## Ti2O3 [R-3c], (0001) surface, 11.5 Å film
r2SCAN meta-GGA results
electron work function: 3.37 eV
experiment: Ti2O3 (R-3c): work function 3.9 eV (single crystal, (10-12) face, UHV cleaved)